Calculated properties

Formula & Symmetry & Case & Theory & Remark & Result \\
\hline
clean Si(111)-(2×2) adatom–rest-atom surface & - & C atom (bonded to O and 2 C, and to Si of the surface) of intact adsorbed acetylacetone (enol), coverage 0.65 × 10¹⁴ cm⁻² & r2SCAN on r2SCAN+rVV10 geometries & the real surface's full reconstruction is left out; at best metastable, as a reacted form is lower & Bader charge on C in the ground state -0.01 e; final-state Bader charge of C, including the core-hole charge -0.79 e; Bader electrons gained by the adsorbate upon core-hole creation (overestimates the charge transfer) 0.41 \\
P42/nmc tetragonal ZrO2 containing 6.25% tin on the metal sites & - & on a (001) polar-phase template at -2% epitaxial strain, in its own energetically favored orientation, one Zr30Sn2O64 quasirandom configuration & r2SCAN+rVV10 & - & average Bader charge of Sn 2.59 e; average Bader charge of Zr 2.69 e; average Bader charge of O -1.34 e \\
short-circuited Cu/PbTiO3/Cu heterostructure (tetragonal P4mm film, all layers (001)-oriented) & - & 16-cation-plane film, TiO2-terminated at the bottom and PbO-terminated at the top, Cu (fcc) strained to the film in-plane lattice, sharp interfaces, single domain, polarization up, toward the top electrode & RPBE on r2SCAN+rVV10 geometries & the same calculation in HSE06 missed its lab check; the electrode is strained by up to 8.7%; a band edge is near the Fermi level in r2SCAN+rVV10, so carriers may spill into the film & electron SBH at the interface on the tail side of the polarization vector 0.86 eV; n-type Schottky barrier with polarisation pointing towards the interface 0.15 eV; depth of the valence-band maximum below the electrode Fermi level (P away from the interface) 0.90 eV; p-type SBH (polarization into the interface) 1.61 eV \\
gas-phase dissociative electron attachment e⁻ + P(OH)(OiPr)2 → P(OH)(OiPr)⁻ (as loosely held pieces) + OiPr & - & - & PBE0-D3(BJ)//ωB97X-D3(BJ) & not checked against measurements; a ground state's spin is unsure & 0 K thermochemical threshold energy 3.24 eV \\
hydroxylated ZnO(10-10) surface of wurtzite with 3.0 terminal OH, 3.0 bridging OH and 3.0 H2O molecules per nm² & - & surface O atom (bonded to H and 3 Zn; donating an H bond to O; 1.8 Å below the adsorbate-free surface's top heavy atom) beside reacted hexafluoroacetylacetone (enol) (split into C5HF6O2 (on Zn) and H (on O)), coverage 0.75 × 10¹⁴ cm⁻² & r2SCAN ΔSCF on r2SCAN+rVV10 geometries & its lab check passed, but had no case like this; other products may be lower & BE(O 1s) relative to E_vac of the surface prior to adsorption (single-line experimental calibration) 536.70 eV; oxygen 1s core-electron binding energy shift (ΔCEBE) from the same level in the substrate 1.74 eV; initial-state component of the O 1s binding energy shift with respect to the substrate line 0.79 eV; O 1s final-state shift vs. the substrate line 0.95 eV \\
GaN & P6_3mc & lithium on the gallium sublattice at a threading screw dislocation with b = [0001], screw dislocation, b = [0001], line parallel to b, lowest-energy core configuration found, 1 defect per 10.4 Å of dislocation length & HSE06 on r2SCAN geometries & not checked against measurements & -1/-2 charge-state transition energy in the bulk crystal, away from the dislocation, referenced to the bulk valence band edge 1.19 eV \\
antimony at the coincidence-lattice interface of copper (111) with the titanium-terminated (111) face of TiN & - & area per solute 0.66 nm², supercell with 4:3 surface cells, rotation angle 30°, in-plane strains in TiN of -2.4% and -2.4% & RPBE & the same calculation in r2SCAN missed its lab check; an idealized interface, with no sites tried inside the TiN; the conductor would break within itself first & Rice-Wang embrittlement energy per solute atom, signed negative for embrittlers and positive for cohesion enhancers, solute ending up on the Cu fracture surface -0.97 eV \\
SiC & P63mc & interstitial O at the C core of the Frank partial of vacancy type, 4H polytype, Burgers vector 1/4[0001], line along ⟨11-20⟩, fault plane (0001), lowest core structure found, one defect per 12.3 Å of line & r2SCAN & - & nearest-neighbor distance of O at the dislocation core, charge state +1 1.61 Å; net atomic charge of O at the dislocation core from Löwdin population analysis, charge state +1 -0.79 e; m_Hirshfeld(O) at the dislocation core, q = +1 0.01 Bohr magnetons; distance of the lowest-energy site from the dislocation core centre, charge state +1 2.2 Å; excess Voronoi volume of its most stable site in the clean dislocation core, for charge state +1 3.4 % \\
scission of the Si–P linkage in SiF3–PH2 (cluster representing Si:P) by the OH⁻ anion in water & - & explicit solvation by 3 further H2O, 1 mol dm⁻³ etchant, by an associative mechanism & r2SCAN-D4/SMD//B3LYP-D4 & this method missed its lab check; no saddle was found, so a constrained structure stands in for it & free energy of TS1 (Si–O formation with H transfer) relative to the isolated reactants at 25 °C 35.2 kJ/mol \\
nitrided SiO2 layer on (110)-oriented Si & - & added O atom (bonded to 2 Si at 1.61 to 1.64 Å with an angle of 140°; 0.1 Å into the amorphous SiO2 from the interface) at an N dangling bond (backed by two Si) with O in place of the N (charge 0; 0.1 Å into the amorphous SiO2 from the interface) in a stack & HSE06 ΔSCF & atoms' shifts narrowly missed their lab check; one small model of the interface & O 1s BE shift (reference: mean peak position inside the amorphous SiO2, defect absent) -1.04 eV \\
MgO & - & F_O–Sc_Mg center, charge 0, spin 1, about Cs symmetry, nucleus: O with 6 Mg at 2.10 to 2.14 Å, 3.59 Å from the atom with the most spin, mean of 2 alike & DD-PBE0 on HSE06 geometries & the ground state is unsure & ¹⁷O A_iso -16.9 MHz; ¹⁷O dipolar hyperfine coupling T (A∥ = a_iso + 2T) -1.06 MHz; eQV_zz/h at the ¹⁷O nucleus 0.28 MHz; Voronoi spin population of the atom 0.020 electrons \\
amorphous SiO2 with 4.1 OH per nm² & - & band of the C-C stretch of CH bonded to two C and Hf (the lower in wavenumber of 2 such; one mode per cell) at the reacting site after the step O-H* + O-Hf(C5H5)(NMe2)2* → (O)2Hf(C5H5)(NMe2)* + HNMe2 (earlier: HfCp(NMe2)3 binds at O-H and loses NMe2 as HNMe2), 1.5 nm² cell & rev-vdW-DF2 & such values missed their lab check in r2SCAN+rVV10; one small patch, and a learned potential made the glass; the product may have lower forms & vibrational frequency in the harmonic approximation 1123 cm^-1 \\
F in-diffusion at the N-terminated ε-TaN(10-11) surface & - & 1.2 fluorine atoms nm⁻², surface to subsurface (depth ≤ 2.15 Å), most stable site in each region & rev-vdW-DF2 & not checked against measurements; rough, as the saddle is mainly a motion of other atoms; the saddle leads to a state with a displaced host atom & ZPE correction to the activation energy 0.01 eV; prefactor of the rate constant at 300 °C 1.3e+12 s⁻¹ \\
a free-standing (001) film of 6 cation layers cut from monoclinic (P21/c) HfO2 & - & 2×1 cell, bare, doped with 1 Al for Hf and 1 F for O per 53 Å² cell, dopants in the outermost cation layer & r2SCAN+rVV10 & not checked against measurements; includes a lasting rearrangement of the host & solution energy per Al, taking up corundum and HF and giving off monoclinic HfO2 and H2O -1.778 eV per Al; Δ(E_vac,near − E_vac,far) on doping (faces near to and far from the dopants) 0.60 eV \\
Rh(CO)2* → Rh(CO)* + CO* on Rh(100) & - & - & RPBE//rev-vdW-DF2 & this method puts whole depositions too far uphill & reaction energy with each species adsorbed separately 0.23 eV \\
amorphous In-Ga oxide (In:Ga = 2:1) & - & O atom (bonded to 3 In and 1 Ga; 3.83 Å from the defect) at interstitial H (charge -1; as H on metal; nearest metals Ga at 1.7 Å, In at 2.2 Å, In at 2.8 Å, Ga at 2.9 Å and Ga at 3.1 Å) & r2SCAN & such values missed their lab check; a learned potential made the glass; the structure isn't a minimum in HSE06; usually not the lowest form at this charge & ¹⁷O quadrupole coupling constant (C_Q) -1.07 MHz; EFG asymmetry parameter η 0.54 \\